First-principles data

We ran ωB97M-V with measured sublimation enthalpies and rev-vdW-DF2's formation energy of the solid on formation of solid TiSi2 from gaseous Ti(N(CH3)2)4 and 6 SiH2Cl2 with 4 SiHCl3, 4 CH3NCH2 and 6 H2 as gaseous by-products (remark: this method missed its lab check) and found that its reaction enthalpy at 298 K is 3.18 eV.

When the reaction Ni(tmeda)Cl2(g) + SiH(CH3)3(g) → Ni(s) + SiCl2(g) + 7/2 C2H2(g) + 2 HCN(g) + 17/2 H2(g) (tmeda: tetramethylethylenediamine) is calculated with CCSD(T) with measured sublimation enthalpies, the reaction enthalpy at 298 K is 14.57 eV.

When the reaction Mo(PhMe)2(g) + 3 H2(g) → Mo(s) + PhMe(g) + 7/2 C2H4(g) is calculated with CCSD(T) with measured sublimation enthalpies, the reaction enthalpy at 298 K is -0.18 eV.

We ran ωB97M-V with measured sublimation enthalpies on the reaction W((CH3)3CN)2(N(CH3)2)2(g) + 6 O2(g) → W(s) + 12 CO(g) + 15 H2(g) + 2 N2(g) (remark: this method missed its lab check) and found that its reaction enthalpy at 298 K is -11.04 eV.